Computed values

Q: What does HISS give for an interstitial N2 molecule in amorphous In-Ga-Zn oxide (In:Ga:Zn = 3:1:1) (remark: a learned potential made the glass; not checked against measurements; a lower hop is often missed; one hop doesn't show how mobile it is)?
A: The standard deviation across sites next to voids of the minimum single-jump diffusion barrier of N2 (q = 0) is 0.81 eV.